DFT results

At the r²SCAN+rVV10 level, a disordered solid solution of MoₓZr₁₋ₓSe₂ (x = 0.65) (R3m) shows a cell volume per atom of 22.1 Å³/atom. According to DD-RSH-CAM, Mg on In's site in In(SeO3)(OH) (P-1) (site 2i at 0.31 0.69 0.49) has a (+2/+1) charge transition level above the VBM of 1.25 eV, a (+2/+1) charge transition level below the CBM of 5.63 eV, a (+1/−1) charge transition level above the VBM of 2.08 eV and a (+1/−1) charge transition level below the CBM of 4.81 eV. At the DFT (r2SCAN) level, the (001) facet of orthorhombic La₃BiO₇ (Cmcm) (terminated by La₂O₃ over 2 O, from the bulk band edges) shows a valence band maximum below the vacuum level of 4.20 eV. At the r²SCAN with HSE06 band edges level, a Sn-for-As substitution in monoclinic LaAs₂ (Cc) (4a site at x = 0.31, y = 0.03, z = 0.68, growth conditions giving the lowest defect formation energy) shows a defect formation energy of the -1 charge state for EF at the valence band edge of 1.59 eV. At the hybrid DFT (HSE06) level, the (010) facet of orthorhombic Ba₂NbWN₅ (Cmc2₁) (terminated by a half layer of N over N and W, from the bulk band edges) shows a valence band maximum below the vacuum level of 5.86 eV. At the DFT (r2SCAN) level, the (10-1) facet of monoclinic Lu₂WO₆ (P2/c) (terminated by 2 O over W, from the bulk band edges) shows a valence band maximum below the vacuum level of 7.87 eV. According to DFT (r2SCAN), the (110) facet of cubic Ti₃ZnC (Pm-3m) (terminated by a half layer of Ti over TiZnC) has a workfunction of 2.73 eV. At the hybrid DFT (HSE06) level, the (110) facet of orthorhombic Sr₅Sn₂P₆ (Pbam) (terminated by Sr over P, Sr and SnP₂, from the bulk band edges) shows a valence band maximum below the vacuum level of 2.14 eV. At the r²SCAN+U level, the (011) facet of orthorhombic BaPr₂NiO₅ (Immm) (terminated by a half layer of Ba over O, from the bulk band edges) (remark: 4f levels left out) shows an electron affinity (EA) of 0.55 eV. At the hybrid DFT (HSE06) level, Ca on W's site in CaWO4 (I41/a) shows a (0/−1) charge transition level above the VBM of 2.20 eV, a (0/−1) charge transition level below the CBM of 3.49 eV, a (−1/−2) charge transition level above the VBM of 2.59 eV, a (−1/−2) charge transition level below the CBM of 3.10 eV, a (−2/−4) charge transition level above the VBM of 2.86 eV and a (−2/−4) charge transition level below the CBM of 2.83 eV. At the r²SCAN with HSE06 band edges level, a missing Cu atom in orthorhombic CuNiSbS₃ (P2₁2₁2₁) (in the growth regime where the defect forms most readily) shows a defect formation energy of the 0 charge state for EF at the valence band edge of 1.19 eV and a defect formation energy of the -1 charge state for EF at the valence band edge of 1.21 eV. According to hybrid DFT (HSE06), N diffusing interstitially in zinc blende GaSb (q=0, unpaired electrons: 1) (remark: The search reached its limit of time before it had tried every likely hop, so a lower path is likelier than usual; The final single points moved r2SCAN's barrier by +0.23 eV, so it depends on the k-points, or on which electronic state a run finds) has a migration energy barrier for 3D percolation of 0.73 eV.